Computed values

BLYP predicts that Al5Ga2As7 in C2, #5 (C2 chemical order, 43% hetero-pairs) (remark: doubtful: it includes the strain energy of another functional's geometry) has an energy measured from that of the C2 ordering with an unlike-pair fraction of 48% of -0.214 meV atom⁻¹.